DFT results

| Compound | Theory | Remark | Result |
|---|---|---|---|
| trigonal Hf2N2S (0001)/cubic K2PdCl6 (111) stack | r2SCAN+rVV10 with HSE06 band edges | - | valence band lineup (Hf2N2S measured from K2PdCl6) 1.74 eV; conduction band lineup (Hf2N2S measured from K2PdCl6) 1.35 eV |
| Zn on 3C-SiC (110) | r2SCAN meta-GGA | - | interfacial energy per unit area (γ_int) 2.02 J m⁻² |
| Pnma ScAlO3(001) on F-43m SiC(110) | r2SCAN+rVV10 | - | work of separation per unit area 4.07 J m⁻²; shortest interatomic distance across the interface 1.65 Å; interfacial dipole -0.32 eV |
| Os on InP (001) | r2SCAN meta-GGA | - | interfacial energy per unit area (γ_int) 1.37 J m⁻² |
| Al (111) deposited on B-terminated NbB2 (0001) (aluminium diboride structure) | r2SCAN+rVV10 | - | interface separation energy 2.67 J m⁻²; interfacial work of adhesion (bounded above by 2γ of the metal) 2.06 J m⁻²; contact angle θ 0 °; equilibrium interface separation deq 2.02 Å |
| Rh2Sn on Si(110) | r2SCAN with HSE06 band edges | this method failed its lab check | n-type Schottky barrier 0.78 eV; p-type Schottky barrier 0.34 eV |
| rhombohedral GeTe (11-20)/cubic Gd2O3 (110) stack | r2SCAN+rVV10 with HSE06 band edges | 4f levels left out | valence band lineup (GeTe measured from Gd2O3) 3.22 eV; conduction band lineup (GeTe measured from Gd2O3) -1.47 eV |
| marcasite-type NiSb2 (010)/tetragonal TiGa3 (112) interface | r2SCAN+rVV10 | - | work of separation per unit area 1.57 J m⁻²; shortest interatomic distance across the interface 2.61 Å; contact potential difference (CPD) 0.55 eV |
| Fm-3m SrF2(110) on Pmc21 AlInN2(100) [wurtzite (11-20)] | r2SCAN+rVV10 with HSE06 band edges | - | valence band lineup (SrF2 measured from AlInN2) -4.47 eV; conduction band lineup (SrF2 measured from AlInN2) 2.08 eV |
| Ni (001) deposited on BaF2 (111) (fluorite structure) | r2SCAN+rVV10 with HSE06 band edges | - | n-type Schottky barrier 3.38 eV |
| R-3m YOF(0001) on C2/c Nb2O5(001) | r2SCAN+rVV10 with HSE06 band edges | - | valence band lineup (YOF measured from Nb2O5) 0.24 eV; conduction band lineup (YOF measured from Nb2O5) 2.79 eV |
| Al0.6875Ga0.3125As0.9375Sb0.0625–GaAs heterointerface on GaAs(001) | HSE06 with spin–orbit coupling | - | conduction band lineup (GaAs measured from Al0.6875Ga0.3125As0.9375Sb0.0625) -0.225 eV; valence band lineup (Al0.6875Ga0.3125As0.9375Sb0.0625 measured from GaAs) -0.256 eV; theoretical band gap Eg of Al0.6875Ga0.3125As0.9375Sb0.0625 1.786 eV; theoretical band gap Eg of GaAs 1.304 eV |